When a Ga atom (bonded to 4 O; 3.27 Å from the defect) at an O vacancy holding one H (charge +1; as H on metal; the missing O was bonded to 2 Ga and 1 Zn; nearest metals Ga at 1.8 Å, Ga at 2.0 Å, Zn at 2.7 Å, Zn at 2.9 Å and Zn at 3.2 Å) in non-crystalline InGaZnO₄ formed by cooling at 3 kelvin per picosecond is calculated with LAK on r2SCAN geometries (remark: such values missed their lab check; a learned potential made the glass), the ⁷¹Ga quadrupole coupling C_Q (eQV_zz/h) is 14.7 MHz.